Simulation summary

We ran r2SCAN+rVV10 on the etch step (*O)2SiF2 + FNO(g) → (*O)SiF3 + *ONO (FNO breaking the Si-O back bond; once the site has reacted with 1 HF) on amorphous SiO2 with 4.1 F per nm² (at the Si that starts bonded to F at 1.56, F at 1.57, O at 1.60 and O at 1.60 Å, whose 1.60 Å bond breaks, 1.45 nm² cell) (remark: not checked against measurements; one patch of a glass that a learned potential made; one site of one small amorphous model; the surface is metastable, as it has a lower form) and found that its energy of adsorption before reaction (negative = favourable) is -0.43 eV, its reaction energy from separated reactants to product is -0.36 eV and its ΔE$_r$ for the best of the sites examined (separated reactants to product) is -0.53 eV. When the aluminum-lutetium pair (AlHf–LuHf) in monoclinic HfO$_2$ (charge -1, spin 1/2, about C1 symmetry, nucleus: Lu with 7 O at 2.13 to 2.57 Å, part of the defect, 2.57 Å from the atom with the most spin) is calculated with r2SCAN on HSE06 geometries (remark: this charge is never the stable one), the local spin population from Voronoi analysis is 0.011 electrons.